Calculated properties

According to HSE06 ΔSCF on r²SCAN+rVV10 geometries, a surface Si atom (bonded to 3 Ge, and to B of the adsorbate; level with the adsorbate-free surface's top heavy atom) beside the adsorbed product of the step Si-H* + BCl3 → Si-BCl2* + HCl on Si0.5Ge0.5(100)-(2×1), with one H on each dimer atom (coverage 0.82 per nm²) (remark: its lab check passed, but had no case like this; one random arrangement of the alloy; the product may have lower forms) has an EB(Si 2p3/2) (adsorbate-free surface E_vac = 0, calibrated to one experimental line) of 103.99 eV and a Si 2p3/2 chemical shift referenced to the substrate's own Si 2p3/2 line of -0.01 eV.